ALD surface step MoF6* + B* → MoF5* + BF* on Mo(110) with 23.2 nm⁻² of preadsorbed B, supercell area of 1.12 nm² / r2SCAN+rVV10//rev-vdW-DF2 (remark: the same calculation in rev-vdW-DF2 missed its lab check on clean surfaces' barriers; only an estimate, as no saddle converged; it binds differently on the clean surface; the top lies below the separated reactants or products) / ΔETS relative to the clean surface (gas-phase reference for both) 0.64 eV
reaction RhCp(CO)2* → Rh(CO)2* + (Cp)* on Rh(111) precovered with 10.2 O per nm², supercell area of 1.57 nm² / RPBE//rev-vdW-DF2 (remark: the barrier may be far too high, as the path may not begin at the reactant's lowest pose; DFT didn't follow the whole path; the clean surface's value is doubtful; it binds differently on the clean surface) / ΔETS relative to the clean surface (gas-phase reference for both) 4.18 eV
reaction Ru(CH3C(O)CHC(CH2)O)(acac)2* → Ru(acac)2* + CH3C(O)CHC(CH2)O* on Ru(0001) precovered with 15.7 Si per nm², 1.59 nm² cell, acac: acetylacetonate / r2SCAN+rVV10//rev-vdW-DF2 (remark: the same calculation in rev-vdW-DF2 missed its lab check on clean surfaces' barriers; the search may have missed a lower arrangement of the layer; it binds differently on the clean surface; the clean surface's cell may differ in width) / ΔETS relative to the clean surface (gas-phase reference for both) 0.93 eV
reaction Al(CH3)3* → Al(CH3)2* + CH3* on Al/Ni-terminated NiAl(110) precovered with 2.4 acac per nm², 1.64 nm² cell, acac: acetylacetonate / r2SCAN+rVV10//rev-vdW-DF2 (remark: the same calculation in rev-vdW-DF2 missed its lab check on clean surfaces' barriers; the clean surface's cell may differ in width) / ΔETS relative to the clean surface (gas-phase reference for both) 0.44 eV